Simulation summary

At the r2SCAN level, monoclinic RuOsTe$_4$ (#10) shows a mean Bader basin volume (Ru) of 17.8 Å³, a mean Bader basin volume (Os) of 19.8 Å³ and a mean Bader basin volume (Te) of 25.4 Å³.
At the r2SCAN level, triclinic CaHf$_{15}$O$_{31}$ (#1) shows a hole mass (at 8° from [110]) of 1.7 m_e, a hole mass (at 7° from the normal to the ab plane) of 6.2 m_e and a hole mass (at 3° from [1−10]) of 14 m_e.
According to r2SCAN+rVV10, monoclinic Y$_4$PtTe$_2$S (#10) has an electrons per atom (filled shells, Y 4d) of 2.1, a band centre from the Fermi level (filled shells, Y 4d) of -3.05 eV, an electrons per atom (filled shells, Pt 5d) of 8.9, a band centre from the Fermi level (filled shells, Pt 5d) of -3.80 eV, an electrons per atom (filled shells, Te 5s) of 1.6 and a band centre from the Fermi level (filled shells, Te 5s) of -12.30 eV.
According to r2SCAN, tetragonal FeRu$_5$Ga$_4$ (#123) has a states at the Fermi level of 0.85 per eV per atom.
At the r2SCAN+rVV10 level, LiAgHfTe3 (P21/m) shows a nearest neighbours (Ag–Te) of 2.70 Å, a nearest neighbours (Hf–Te) of 2.86 Å and a nearest neighbours (Li–Te) of 2.96 Å.
According to r2SCAN, Ni2Rh2Ir (R-3m) has a volume of 13 Å³/atom.
According to r2SCAN+U, monoclinic Li$_2$Cr(AsO$_4$)(CO$_3$) (#11) has a nearest neighbours (C–O) of 1.25 Å, a nearest neighbours (As–O) of 1.67 Å, a nearest neighbours (Cr–O) of 1.95 Å and a nearest neighbours (Li–O) of 2.00 Å.
According to r2SCAN, orthorhombic bismuth trioxide (#60) has a distance to the next valence band of 0.00 eV.